Computed values

## magnesium silver manganese oxide MgAg₂MnO₄ in P2/m, #10
HSE12s results
maximum site-projected spin moment: 3.170 μB

## Co₃GaAl₂In intermetallic in C2/m, #12, under biaxial strain of -4.5% in the (001) plane
GGA-PBEsol results
V/N: 13.0 Å³/atom

## magnesium nickel silicide Mg₂Ni₂Si₃ in C2/m, #12, under uniaxial strain of +1% in the [100] direction
r²SCAN results
maximum first-shell Mg–neighbour separation r_max: 3.093 Å
mean transverse normal strain: -0.154 %

## Cd₂Zn₂SeTe₃ in Fmm2, #42
Stillinger-Weber (force field) results
remark: without LO-TO splitting
ω_max(Γ): 293 cm-1